Fe7SnN2 (space group #123)
functional: r2SCAN
calculated band gap: 0.00 eV

RbK3Cu2P2 (space group Pm)
functional: HSE06
calculated band gap: 1.86 eV

CoPuO4 (space group #65)
functional: r2SCAN+U
calculated band gap: 0.00 eV

PdSbO4 (space group #13)
functional: r2SCAN
calculated band gap: 0.16 eV

NH4N5 (space group #54)
functional: HSE06
calculated band gap: 7.18 eV

CuU2Si2O10(OH)2·6H2O (space group P-1)
functional: HSE06
calculated band gap: 4.14 eV

CsHBr2 (space group #140)
functional: HSE06
calculated band gap: 5.83 eV

Fr2USe3 (space group Cmcm)
functional: HSE06
calculated band gap: 2.51 eV

RbScTi2O6 (space group #15)
functional: HSE06
calculated band gap: 4.89 eV

YSbI6 (space group #5)
functional: HSE06
calculated band gap: 3.01 eV

Ti2Nb6Pt (space group #12)
functional: r2SCAN
calculated band gap: 0.00 eV

Ni3Pt (space group #25)
functional: HSE06
calculated band gap: 0.00 eV

CeTl2Sn (space group #123)
functional: r2SCAN
calculated band gap: 0.00 eV

C18H34Ge4S2 (space group #2)
functional: r2SCAN+rVV10
calculated band gap: 2.57 eV

SrPdSnSi2 (space group #107)
functional: r2SCAN
calculated band gap: 0.00 eV

CuNiGaF6 (space group #163)
functional: HSE06
calculated band gap: 2.32 eV